First-principles data

## Y2C2IBr (Cm, No. 8)
LDA results
remark: doubtful: it includes the strain energy of another functional's geometry
E_form: -1.21 eV per atom

## PNbO4 (Pna21, No. 33)
GGA-PBE results
remark: doubtful: it includes the strain energy of another functional's geometry
E_form: -2.09 eV per atom

## NbNiAl2 (I-4m2)
PET-OMat-S (machine-learned potential) results
E_form: -0.28 eV per atom

## TiGeN2O (Cc, No. 9)
revPBE results
remark: doubtful: it includes the strain energy of another functional's geometry
E_form: -1.06 eV per atom

## In3AlGa2S2Se4 (Cm, No. 8)
SevenNet-l3i5+D3(BJ) (machine-learned potential) results
E_form: -0.56 eV per atom

## BeNi (Pm-3m, No. 221)
r²SCAN results
E_form: -0.46 eV per atom

## La5Sn3I (P63/mcm)
MACE-MPA-0 (machine-learned potential) results
E_form: -0.91 eV per atom

## VAlSb (P3112, No. 151)
PET-OMat-S (machine-learned potential) results
E_form: -0.07 eV per atom

## Al5AsP2Sb2 (P1, No. 1)
WC results
remark: doubtful: it includes the strain energy of another functional's geometry
E_form: -0.36 eV per atom

## CaPbSnHfO6 (Pmm2, No. 25)
MACE-MPA-0 (machine-learned potential) results
E_form: -2.49 eV per atom

## Ga3AsN2 (Cmc21, No. 36)
r²SCAN results
E_form: -0.40 eV per atom

## Ag3AsS4 (Pmn21)
MACE-MPA-0 (machine-learned potential) results
E_form: -0.09 eV per atom